First-principles data

Task: estimate the DD-PBE0 on HSE06 geometries result for a gallium vacancy (V_{Ga}) in IGZO (InGaZnO4) (space group #10) (Ga and Zn ordered in rows, charge 0, spin 1/2, about C1 symmetry, nucleus: O with 1 Zn at 1.99 Å and 3 In at 2.15 to 2.18 Å, 2.8 Å from the atom with the most spin) (remark: the state is in doubt).
Answer: isotropic ¹⁷O hyperfine coupling a 3.36 MHz, axial ¹⁷O hyperfine coupling b (A∥ = a + 2b) -3.72 MHz, quadrupole coupling eQVzz/h of ¹⁷O -0.96 MHz and net spin on the atom (in its Voronoi cell) 0.017 electrons

Q: What does transition-state theory on RPBE//r2SCAN+rVV10 give for the etch step (*O)SiF3 + H2S(g) → *OH + SiF3(SH)(g) (H2S breaking the last Si-O back bond; once the site has reacted with 2 HF) on SiO2(101) surface in the α-cristobalite phase with a silanol number of 4.9 OH/nm² (single silanols) (1.63 nm² cell) (remark: r2SCAN+rVV10 missed its lab check on barriers)?
A: The log10 of the rate of crossing the barrier in s⁻¹ (from the gas at 1 Torr, per free site, 25 °C) is -30.7, the log10 of the rate of crossing the barrier in s⁻¹ (from the gas at 1 Torr, per free site, 250 °C) is -17.0, the log10 of the rate of crossing the barrier in s⁻¹ (from the gas at 1 Torr, per free site, 600 °C) is -9.5 and the log10 of the rate constant of crossing the barrier in s⁻¹ (from the adsorbed state, 25 °C) is -22.6.

Q: What does PBEsol + transition-state theory with r2SCAN vibrations give for the Al adatom on Al/Pt-terminated fluorite PtAl2(110) (ideal cut) (remark: the same calculation in r2SCAN missed its lab check on pure metals' adatoms; this ideal face wouldn't be stable in equilibrium)?
A: The log10 of the defect's own diffusion coefficient in cm²/s at 300 °C (along [-110]) is -8.8.

Task: estimate the PBEsol ΔSCF on r2SCAN+rVV10 geometries result for an O atom (bonded to H and C, and to Hf of the surface) of intact adsorbed EtOH on amorphous HfO2 with 6.7 OH per nm² (coverage 0.84 per nm²) (remark: not checked against measurements; one small patch, and a learned potential made the glass).
Answer: core-level O 1s binding-energy shift (relative to O bonded to H and C in gaseous EtOH) -0.83 eV